Calculated properties

Calculations on a thin (11-20)-oriented layer of BaAuSn (about 12 Å thick, with Ge for the outermost Sn) with HSE yield a density of states within about 0.2 eV of the Fermi level of 0.479 states/eV per atom.
Calculations on Pb8SeSTe6 [P-1] with rVV10 yield a calculated band gap of 0.60 eV.